DFT results

HSE06 predicts that interstitial In near the interface of amorphous Al2O3 on amorphous InGa3Zn2O8 (2.8 Å into the amorphous InGa3Zn2O8 from interface 1, bonded to 6 O at charge +3, bonded to 1 Ga + 3 O at charge +1) (remark: one site in one model) has a net spin moment (charge state +3) of 0.00 μB, a length of the In atom's shortest bond, to O (charge state +3) of 2.063 Å and an intrinsic atomic orbital (IAO) charge of the In atom (charge state +3) of 1.22 e.

LAK on r2SCAN geometries predicts that an In atom (bonded to 7 O; to 6 O without the defect; 3.78 Å from the defect) at interstitial H (charge -1; as a hydroxyl; nearest metals Ga at 2.4 Å, In at 2.4 Å, In at 2.5 Å, In at 2.7 Å and In at 3.5 Å) in a-InGaO (In:Ga = 3:1) (remark: such values missed their lab check, which had only other elements; a learned potential made the glass; metals trap two of the electrons, and in HSE06 such forms are almost never as stable as charge +1; includes a lasting rearrangement of the glass) has a quadrupole coupling C_Q of ¹¹⁵In of 192 MHz.